Simulation summary

Within PET-OMat-S (machine-learned potential), elemental silicon-I is found to have an energy relative to the β-tin structure of -308.3 meV/atom.